{"compound": "tetragonal VPd2Au", "space_group": "P4/mmm, tetragonal", "method": "HSE06", "enthalpy of formation [eV per atom]": -0.22}
{"compound": "tetragonal MgZnSSe", "space_group": "P4/mmm, tetragonal", "method": "MS-B86bl", "enthalpy of formation [eV per atom]": -0.84}
{"compound": "rhombohedral AuAg2Sn2Sb", "space_group": "R-3m, rhombohedral", "method": "r²SCAN+SOC", "enthalpy of formation [eV per atom]": 0.24}
{"compound": "orthorhombic Zr2NbTaN4", "space_group": "Pmm2, orthorhombic", "method": "LDA", "remark": "doubtful: it includes the strain energy of another functional's geometry", "enthalpy of formation [eV per atom]": -2.00}
{"compound": "rhombohedral HgPbF6", "space_group": "R-3, rhombohedral", "method": "AM05", "enthalpy of formation [eV per atom]": -1.85}
{"compound": "rhombohedral CaSc2TiO6", "space_group": "R-3, rhombohedral", "method": "PBEsol", "enthalpy of formation [eV per atom]": -3.36}
{"compound": "orthorhombic SnGeSi6", "space_group": "Amm2, orthorhombic", "method": "PBEsol", "enthalpy of formation [eV per atom]": 0.08}
{"compound": "tetragonal PbCaF4", "space_group": "I4_1/amd, tetragonal", "method": "PBEsol", "enthalpy of formation [eV per atom]": -3.13}
{"compound": "rhombohedral CaCd2ZnSe4", "space_group": "R3m, rhombohedral", "method": "LDA", "enthalpy of formation [eV per atom]": -0.83}
{"compound": "tetragonal K2NaNbSe4", "space_group": "I-42m, tetragonal", "method": "PBEsol", "enthalpy of formation [eV per atom]": -1.01}
{"compound": "KNaIn2Br4", "space_group": "P2/m", "method": "r2SCAN", "enthalpy of formation [eV per atom]": -1.37}
{"compound": "orthorhombic Mg4STe3", "space_group": "Amm2, orthorhombic", "method": "SevenNet-l3i5 (machine-learned potential)", "enthalpy of formation [eV per atom]": -0.98}
{"compound": "orthorhombic HfZn5", "space_group": "Cmmm, orthorhombic", "method": "PBEsol", "enthalpy of formation [eV per atom]": -0.13}
{"compound": "hexagonal Sr2Zn3Al", "space_group": "P-6m2, hexagonal", "method": "MACE-MPA-0 (machine-learned potential)", "enthalpy of formation [eV per atom]": -0.23}
{"compound": "trigonal Ti3Pt3Sn2Si", "space_group": "P3m1, trigonal", "method": "PET-OMat-S (machine-learned potential)", "enthalpy of formation [eV per atom]": -0.86}
{"compound": "orthorhombic LaCuGaAl2", "space_group": "Imm2, orthorhombic", "method": "LDA", "remark": "doubtful: it includes the strain energy of another functional's geometry", "enthalpy of formation [eV per atom]": -0.49}
{"compound": "monoclinic SrSn2Br5Cl", "space_group": "Cm, monoclinic", "method": "PET-OMAD-S (machine-learned potential)", "enthalpy of formation [eV per atom]": -1.37}
{"compound": "trigonal B2Al4P3As3", "space_group": "P3m1, trigonal", "method": "r²SCAN+D4", "enthalpy of formation [eV per atom]": -0.24}
{"compound": "monoclinic Sc8S5O7", "space_group": "C2, monoclinic", "method": "r2SCAN", "enthalpy of formation [eV per atom]": -3.00}
{"compound": "monoclinic Y6SbAs3Se2", "space_group": "C2, monoclinic", "method": "HSE06", "enthalpy of formation [eV per atom]": -1.85}
{"compound": "GaAsSSe3", "space_group": "P1", "method": "HSE06", "enthalpy of formation [eV per atom]": -0.29}
{"compound": "tetragonal InGaBi2", "space_group": "I-42d, tetragonal", "method": "rev-vdW-DF2", "remark": "doubtful: it includes the strain energy of another functional's geometry", "enthalpy of formation [eV per atom]": 0.07}
{"compound": "Sc5N4", "space_group": "R-3m", "method": "LDA", "remark": "doubtful: it includes the strain energy of another functional's geometry", "enthalpy of formation [eV per atom]": -2.12}
{"compound": "tetragonal SrCa3S4", "space_group": "P4/mmm, tetragonal", "method": "PET-OMAD-S (machine-learned potential)", "enthalpy of formation [eV per atom]": -2.20}
{"compound": "ScAlRh2", "space_group": "Fm-3m", "method": "RPA@r²SCAN", "enthalpy of formation [eV per atom]": -1.11}
{"compound": "rhombohedral In4Al4SbAs7", "space_group": "R3m, rhombohedral", "method": "HSE06", "enthalpy of formation [eV per atom]": -0.42}
{"compound": "Hf2GeTiO8", "space_group": "Cmm2", "method": "PBEsol", "enthalpy of formation [eV per atom]": -2.92}
{"compound": "MgHgZnSe3", "space_group": "P3m1", "method": "BLYP", "enthalpy of formation [eV per atom]": -0.85}
{"compound": "monoclinic Co2SbAsS2", "space_group": "P2_1, monoclinic", "method": "r²SCAN+rVV10", "enthalpy of formation [eV per atom]": -0.47}
{"compound": "monoclinic Cs4H4SeS3", "space_group": "Cm, monoclinic", "method": "PBEsol", "enthalpy of formation [eV per atom]": -0.79}
{"compound": "orthorhombic ZnGa2SnN4", "space_group": "Pmm2, orthorhombic", "method": "PET-OMAD-S (machine-learned potential)", "enthalpy of formation [eV per atom]": -0.29}
{"compound": "rhombohedral In4As3Sb", "space_group": "R3m, rhombohedral", "method": "HSE06", "enthalpy of formation [eV per atom]": -0.31}